Computed values

In2GaAlO6 (P-6m2) / PBEsol / average volume per atom 11.2 Å3/atom
MgZn2Te3 (P6_3mc) / r2SCAN / average volume per atom 30.3 Å3/atom
Pt2Ni2GeSi3 (P4mm), ε_biax = +2% in the (001) plane / PBE / average volume per atom 14.2 Å3/atom
LiAsBr4 (C2/m) / PET-OMAD-S+D3(BJ) (machine-learned potential) / average volume per atom 24.3 Å3/atom